According to r²SCAN, the (121) surface of CaIrO3 in Pnma has a work function of 5.07 eV. At the r2SCAN+rVV10 level, YAgBi2 in P4/nmm shows a volume of 25.9 Å³ per atom. At the r²SCAN level, Mg2ReIr4B2As in P4/mbm shows a density of 13.89 g/cm³, a cohesive energy of 5.80 eV/atom and a states at Fermi level of 0.344 per eV per atom. At the HSE06+D3 level, As2Te2Se in R-3m shows an energy of formation of -0.05 eV per atom. At the HSE06 level, Gd2Te4O11 in C2/c shows a calculated band gap of 4.65 eV. At the r2SCAN with the RPA's correction level, a neutral nitrogen vacancy defect (v_N) in YNbN2 in P6_3/mmc shows an energy of a vacancy of N with the RPA's correction of 4.03 eV. According to r²SCAN, ErSiH (021) in Cmcm has a surface energy of 1.07 J/m². According to r²SCAN, Sc12Ni6In in Im-3 (remark: the magnetic order is undecided) has a net moment of 0.12 μB per atom. At the r2SCAN+rVV10 level, Ca3PbTe4 in Cmmm shows an energy of formation of -1.55 eV per atom. According to r²SCAN, ZrTi4N2 in R-3m (remark: the magnetic order is undecided) has a largest atomic moment of 0.24 μB, a magnetisation of 0.00 T, a size of the spin polarisation at Fermi level of 0.00 % and a lead of parallel spins over the best other order of 0.0 meV per magnetic atom. According to r2SCAN+U, cubic SrVO3 has an energy of formation of -2.94 eV per atom. According to r²SCAN, LaLuO2 (10-11) in R-3m has a surface energy of 1.22 J/m². According to a search for surface states (r2SCAN+rVV10), AgCdInSe3 in Cm (remark: may differ on a face or cut of like energy) has a calculated semilocal surface band gap of 0.18 eV. According to r²SCAN, Fe8Al (10-10) in R-3 (slab: large) has an adsorption energy of F by r2SCAN of -1.354 eV. At the r²SCAN level, HfTa2B4 in Immm shows a bulk modulus of 284 GPa. According to r2SCAN+U, Ni8TiSn7(BO3)16 in R-3 has a bulk modulus of 177 GPa. According to G0W0@r2SCAN, before the exciton, Mg3TeSe2 in Cc has a calculated band gap by G0W0, before the exciton of 4.13 eV. According to r²SCAN, Nb5InC2 in Immm has a volume of 15.2 Å³ per atom. At the r²SCAN level, Sr6La2Al5Ta3O24 in R-3m shows a density of 6.69 g/cm³, an energy above competing phases of 9 meV/atom and a cohesive energy of 6.64 eV/atom. According to r²SCAN, the (010) surface of HfTi5N5 in C2/m has a work function of 2.69 eV. At the r²SCAN level, ordered W0.25Mo0.75 (210) in Fm-3m shows a work function of 4.14 eV. At the the study of doping limits (r2SCAN+rVV10, against HSE06's band edges) level, Y12Si5S28 in P1 shows a n-type doping limit below the conduction-band bottom of 0.63 eV and a p-type doping limit above the valence-band top of 0.64 eV. At the r²SCAN level, zinc-blende GaAs in F-43m shows an energy of formation of -0.45 eV per atom. Experiment gives GaAs (F-43m) a formation enthalpy of -71 kJ/mol (298 K). According to r²SCAN, K3TiS3 (22-1) in C2/m has a surface energy of 0.31 J/m².